RuVSi [F-43m] by PET-OMat-S (machine-learned potential) -> volume per atom 16 Å3/atom